Calculated properties

## CrO₂₄P₆Sb₂V₃ [#1]
r2SCAN+U results
opposite-spin valence band edge below the VBM: 0.09 eV
spin splitting between the conduction band edges: 0.20 eV

## Al₂Cr₄Se₉ [#165]
r2SCAN results
opposite-spin valence band edge below the VBM: 0.13 eV
spin splitting between the conduction band edges: 0.78 eV

## CaCoO₆Te [#9]
r2SCAN+U results
opposite-spin valence band edge below the VBM: 0.14 eV
spin splitting between the conduction band edges: 0.34 eV

## CoCs₆O₅Zn [#8]
r2SCAN+U+rVV10 results
opposite-spin valence band edge below the VBM: 0.20 eV
spin splitting between the conduction band edges: 0.15 eV

## Cl₁₀Sc₇ [#12]
r2SCAN results
opposite-spin valence band edge below the VBM: 0.07 eV
spin splitting between the conduction band edges: 0.02 eV

## La2MgNbO6 [P21/c]
r2SCAN results
opposite-spin valence band edge below the VBM: 3.67 eV
spin splitting between the conduction band edges: 0.23 eV

## F₂K₃Np₂O₅ [#63]
r2SCAN+U results
opposite-spin valence band edge below the VBM: 0.08 eV
spin splitting between the conduction band edges: 0.37 eV

## BaF₆Nb [#166]
r2SCAN results
opposite-spin valence band edge below the VBM: 5.20 eV
spin splitting between the conduction band edges: 0.46 eV

## MnO₁₂P₃SrTi [#9]
r2SCAN+U results
opposite-spin valence band edge below the VBM: 0.87 eV
spin splitting between the conduction band edges: 0.98 eV

## CoCrFeO₄ [#76]
r2SCAN+U results
opposite-spin valence band edge below the VBM: 0.12 eV
spin splitting between the conduction band edges: 0.77 eV

## MnS₈V₄ [#216]
r2SCAN results
opposite-spin valence band edge below the VBM: 0.95 eV
spin splitting between the conduction band edges: 0.10 eV

## FeO₉Rh₂Sr₄ [#150]
r2SCAN+U results
opposite-spin valence band edge below the VBM: 0.05 eV
spin splitting between the conduction band edges: 0.02 eV

## CaMnO₈P₂ [#147]
r2SCAN+U results
opposite-spin valence band edge below the VBM: 0.05 eV
spin splitting between the conduction band edges: 0.71 eV

## C₁₄H₃₈N₄NiO₁₀ [#2]
r2SCAN+rVV10 results
opposite-spin valence band edge below the VBM: 1.14 eV
spin splitting between the conduction band edges: 0.00 eV

## Cl₆GaPaTl [#163]
r2SCAN+rVV10 results
opposite-spin valence band edge below the VBM: 1.76 eV
spin splitting between the conduction band edges: 0.36 eV

## Eu₃GdO₁₆V₄ [#21]
r2SCAN results
opposite-spin valence band edge below the VBM: 0.28 eV
spin splitting between the conduction band edges: 2.60 eV